First-principles data

PET-MAD-S 1.6 (machine-learned potential) predicts that HfTi5C3N3 (Cm) ((100) biaxial strain, ε = +3.6%) has a strain energy per atom of 44.53 meV atom⁻¹ and a mean in-plane normal stress in the tension-positive convention of 17.60 GPa.
PET-OMAD-S (machine-learned potential) gives Mg3ZnO4 (P3m1) ((11-20) biaxial strain, ε = +3%) a strain energy per atom of 11.69 meV atom⁻¹ and a mean in-plane normal stress in the tension-positive convention of 5.475 GPa.